Computed values

r²SCAN predicts that the (10-11) surface of Hf5N4 [R-3m] (8.2 Å film) (remark: doubtful: the cells may differ in a second way, such as a distortion that only some of them made, so their differences needn't come from the stated change) has a density of states within about 0.2 eV of the Fermi energy of 0.387 states/eV per atom.

r²SCAN gives a (10-10) film of LaPtPdIn (about 8 Å thick) a density of states within about 0.2 eV of the Fermi energy of 0.552 states/eV per atom.

HSE06 gives the BaCu(11-20) surface [R-3m, No. 166] (4.4 Å thick film) a density of states within about 0.2 eV of the Fermi energy of 0.518 states/eV per atom.

r²SCAN predicts that the Nb5Ru3(110) surface [P4/mmm, No. 123] (4.5 Å thick film) has a density of states within about 0.2 eV of the Fermi energy of 1.159 states/eV per atom.

WC predicts that the TiPtSi2(100) surface [Pmn2_1, No. 31] (4.0 Å thick film) has a density of states within about 0.2 eV of the Fermi energy of 0.567 states/eV per atom.

HSE06 predicts that Ti5Zn4Al [P4/mmm, No. 123] has a density of states within about 0.2 eV of the Fermi energy of 0.352 states/eV per atom, a spin polarization near EF of 16.42 % and a maximum spin magnetic moment on a single atom of 0.883 μB.

HSE06 gives the TaNb2Mo3(010) surface [Cmm2, No. 35] (11.4 Å thick film) a density of states within about 0.2 eV of the Fermi energy of 0.691 states/eV per atom.

GGA-PBEsol predicts that the La2NiGa6(110) surface [Fm-3m, No. 225] (12.5 Å thick film) has a density of states within about 0.2 eV of the Fermi energy of 0.513 states/eV per atom.